We ran DD-RSH-CAM on the point defect Au<sub>Ga</sub> in Al<sub>3</sub>GaP<sub>4</sub> (No. 215) (atomically ordered alloy) and found that its E<sub>ZPL</sub> (hole capture, initial charge -2) is 1.43 eV, its relaxation energy E<sub>rel</sub> (hole capture, initial charge -2) is 0.20 eV, its mean phonon energy ħω for hole capture at q = -2 is 39 meV, its lower bound on the Huang–Rhys factor S for hole capture in charge state -2 is 5.1, its classical energy barrier for hole capture by multiphonon emission at charge -2 is 1.86 eV and its luminescence band maximum for radiative capture of a hole by the defect with charge -2 is 1.22 eV.